According to GGA-PBE, trigonal Ag$_3$Br$_2$Cl (P-3m1, trigonal) (remark: doubtful) has a direction-averaged optical dielectric constant of 5.637.
According to MACE-MPA-0 (machine-learned potential), rhombohedral ordered Ga$_{0.5}$Al$_{0.125}$In$_{0.375}$Sb (R3m, rhombohedral) has a formation energy from the elements of -0.14 eV/atom.
At the PBEsol+D3 level, zinc-blende aluminium arsenide (under 2 GPa) shows a calculated minimum direct band gap of 2.168 eV. Measurements on AlAs (zincblende, F-43m) at ambient pressure find a smallest direct gap of 3.14 eV (300 K, transmission).
According to GGA-PBEsol, orthorhombic ordered Zr$_{0.5}$Ti$_{0.5}$Si (Pmmm, orthorhombic) has a K$_0$ of 134 GPa.